SiO2(101) (α-cristobalite, 4.9 single silanols/nm²), band of the Si-O stretch of OH bonded to Si (the higher in wavenumber of 2 such; one mode per cell) at the reacting site after the step Mg-O-H* + Hf(NMe2)4 → Mg-O-Hf(NMe2)3* + HNMe2 (earlier: MgCp2 binds at O-H and loses Cp as CpH, then H2O replaces the grafted group's Cp with OH, releasing CpH), 1.6 nm² per periodic cell; PBEsol (remark: such values missed their lab check in r2SCAN+rVV10; the product may have lower forms); harmonic wavenumber 981 cm-1